{"compound": "gas-phase dissociative attachment (e + MoO2(OH) → OH + MoO2⁻)", "method": "ωB97M-V//ωB97X-D3(BJ)", "remark": "not checked against measurements", "thermochemical reaction threshold ΔE(0 K) [eV]": 2.77}